According to r2SCAN on r2SCAN+rVV10 geometries, a t-ZrO2 (101) slab in vacuum (P42/nmc, 6 cation layers) (3.6 × 3.6 × 5.2 Å indexing cell, 2 H2O per face, 1 Zr replaced by Sr and 1 missing O per 45 Å² cell, dopants in the middle layers) (remark: not checked against measurements; includes a rearrangement of a face) has a solution energy relative to rock-salt SrO and monoclinic ZrO2 of 0.487 eV per Sr. At the PBEsol on r2SCAN+rVV10 geometries level, a free-standing (111) film of 6 cation layers cut from monoclinic (P21/c) Hf0.5Zr0.5O2 (Hf and Zr in alternate planes, bare, doped with 1 Sr for Hf and 1 O vacancy per 49 Å² cell, dopants in the second cation layer) (remark: not checked against measurements) shows a solution energy relative to rock-salt SrO and monoclinic HfO2 of 0.140 eV per Sr and a change in vacuum-level discontinuity on dopant incorporation (surface near the dopants minus remote surface) of -0.30 eV.